Within DFT (PBEsol), In2Ga2NAs3 in P3m1 is found to have a cell volume per atom of 22.4 Å3/atom.